First-principles data

When BaMg2RhGa in P4/mmm is calculated with r²SCAN, the magnitude of CQ(Mg) is 18.8 MHz, the Mg NQR frequency ν_NQR (highest line) is 5.55 MHz, the electric field gradient Vzz at Rh is -2.55 ×10²¹ V/m², the asymmetry parameter of the electric field gradient at Rh is 0.00, the electric field gradient Vzz at Ga is -17.7 ×10²¹ V/m² and the asymmetry parameter of the electric field gradient at Ga is 0.00. We ran HSE on tetragonal ZnF2 in P4_2/nmc, tetragonal and found that its calculated Eg (direct) is 6.56 eV and its calculated Eg^SOC is 6.31 eV. In the lab, ZnF2 (P42/mnm) shows a band gap of 7.0 eV.